Computed values

r2SCAN on r2SCAN+rVV10 geometries predicts that a surface O atom (bonded to Si, and to Zr of the adsorbate; 0.5 Å below the adsorbate-free surface's top heavy atom; one of 2 alike) beside the adsorbed product of the step O-H* + O-ZrCl3* → (O)2ZrCl2* + HCl (earlier: ZrCl4 binds at O-H and loses Cl as HCl) on amorphous SiO2 with a surface OH density of 4.1 nm⁻² (0.69 nm⁻² coverage) (remark: one small patch, and a learned potential made the glass; the surface is metastable, as it has a lower form; the product may have lower forms) has an initial-state Bader charge of O (no core hole) of -1.42 e, a Q_Bader of O (final state, incl. core-hole charge) of -0.82 e and a full span of initial-state O 1s XPS shifts within the set of like atoms (highest − lowest) of 0.11 eV.
PBEsol on r2SCAN+rVV10 geometries predicts that a shorted BaTiO3-based FeCAP (P4mm phase, (001) orientation) with Pd(001) electrodes (17 cation planes thick, ending in TiO2, fcc Pd strained to fit the film, abrupt single-domain model) (remark: the same calculation in HSE06 missed its lab check; carriers spilled into the film in r2SCAN+rVV10, so barriers and fields reflect a pinned band edge, not the interface) has a φBn at the interface where P points from the electrode into the film of 0.29 eV, an electron Schottky barrier height with polarization pointing toward the interface of -0.25 eV, a φBp at the interface where P points from the electrode into the film of 1.51 eV and a Φp (P pointing toward the interface) of 2.06 eV.
r2SCAN predicts that an O atom (neighbours Zn at 1.97 Å (which has 4 O), Zn at 1.98 Å (4 O), Zn at 2.02 Å (4 O), Zn at 2.05 Å (4 O); 2.67 Å from the defect) at interstitial H (charge 0; as H on metal; nearest metals Zn at 1.7 Å, Zn at 1.8 Å, Zn at 3.0 Å, Zn at 3.2 Å and Zn at 3.3 Å) in amorphous Ga-Zn oxide (Ga:Zn = 1:5) (remark: a learned potential made the glass; this form is never the stable one in HSE06) has a ¹⁷O Fermi contact term of -17.9 MHz, an oxygen-17 principal hyperfine parameter A of smallest magnitude of -4.5 MHz, a principal ¹⁷O hyperfine coupling constant of intermediate magnitude of -4.6 MHz and an oxygen-17 principal hyperfine parameter A of largest magnitude of -44.7 MHz.
ωB97M-V/SMD//B3LYP-D4 predicts that Si–Si bond cleavage by water in the presence of aqueous ethylenediamine in the Si model cluster Si(SiH3)F2-SiH3 (with 3 extra explicit water molecules and 1 M etchant, via an associative route) (remark: this method missed its lab check; in ωB97M-V/SMD it lies below a neighboring minimum, so is no barrier from that side) has a Gibbs free energy change from the isolated reactants to the second transition state (hydrogen transfer) at 25 °C of -16.4 kJ/mol.
HSE06 predicts that chlorine substituting for oxygen in amorphous indium gallium zinc oxide (In:Ga:Zn = 2:1:2) (O site, original bond lengths Zn–O 1.88 Å, Ga–O 2.07 Å, In–O 2.16 and 2.34 Å) (remark: a learned potential made the glass; not checked against measurements; one site in one model) has an O-vacancy filling reaction energy vs. ½Cl2 (q_empty = 0, q_filled = +1, EF at CBM, favorable below zero) of -1.69 eV and an O-vacancy filling reaction energy vs. ½Cl2 (q_empty = +2, q_filled = +1, EF at CBM, favorable below zero) of -1.01 eV.
r2SCAN gives an extra Cl atom in amorphous Ta2N (mean over cells, without zero-point energy) (remark: not checked against measurements; the glass itself settled at a site, which makes this unsure; a most stable site has a host atom moved to another place, and a lower one may have been missed; a cell of the glass isn't fully settled; a learned potential made the glass) a dissolution energy per atom from gaseous Cl2 at the most stable site of -0.97 eV.
ωB97M-V//ωB97X-D3(BJ) gives the gas-phase dissociation ZrH2⁻ → ZrH⁻ + H (remark: not checked against measurements) an E_diss at 0 K of 3.00 eV.
r2SCAN gives S trapped at a vacancy of Ru in RuAl in Pm-3m (S next to 7 Ru and 4 Al, one Al atom moved from its own site to a site of Ru) (remark: not checked against measurements) a binding energy of interstitial sulfur to the vacancy excluding ZPE (positive for attraction) of 3.33 eV and an interstitial S–vacancy binding energy including zero-point energy (positive = attractive) of 3.36 eV.